Computed values

We ran r2SCAN on an O atom (bonded to 2 In and 1 Ga; 3.93 Å from the defect) at interstitial H (charge +1; as a hydroxyl; nearest metals In at 2.6 Å, In at 2.7 Å, In at 2.7 Å, Zn at 2.7 Å and Zn at 3.6 Å) in low-density a-InGaZnO<sub>4</sub> (ρ = 5.24 g/cm³) (remark: not checked against measurements; a learned potential made the glass; without the cell's charged background, about 0.2 eV higher per unit of positive charge; with the core hole its sign may differ) and found that its initial-state ΔBE(O 1s) vs. the O mean in the defect-free film is -0.45 eV and its initial-state O 1s core-level binding energy shift relative to the same atom in the defect-free structure is 0.17 eV.